DFT results

crystal, method, remark, thermochemical threshold at 0 K [eV]
reaction SnO(g) + e⁻ → Sn⁺(g) + O⁻(g) + e⁻, PBE0-D3(BJ)//ωB97X-D3(BJ), not checked against measurements, 10.93